First-principles data

Formula; System; Functional; Remark; log10(rate on H-terminated SiGe / rate on SiOCH) at 250 °C; log10(rate on H-terminated SiGe / rate on SiOCH) at 350 °C
Si0.5Ge0.5(100)-(2×1), with one H on each dimer atom versus methylated amorphous SiO2 (a model of SiOCH), with 2.8 Si-CH3 and 1.4 OH per nm²; initial uptake of bis(ethylcyclopentadienyl)ruthenium with no inhibitor, precursor at 10 Pa; transition-state theory on HSE06-D3(BJ)//r2SCAN+rVV10 (no better than guessing on published processes); "r2SCAN+rVV10 missed its lab check on sticking probabilities; first steps on ideal surfaces, not a film's selectivity; one patch of a glass that a learned potential made; the slab may have a lower form; this approach missed its lab check on selectivity; uptake on SiOCH may be too high"; 1.5; 0.7